Calculated properties

bare, unpassivated (001) surface of the monoclinic polymorph of HfO₂, surface Hf atom (bonded to 6 O, and to F of the adsorbate; 1.0 Å below the adsorbate-free surface's top heavy atom) beside reacted ClF3 (split into ClF (on O) and 2 × F (on Hf)), coverage 0.95 per nm²
functional: r²SCAN on r²SCAN+rVV10 geometries
remark: the surface is metastable, as it has a lower form; other products may be lower
ground-state QTAIM charge of Hf: 2.65 e
QTAIM charge of Hf in the presence of the core hole, including the hole's charge: 2.80 e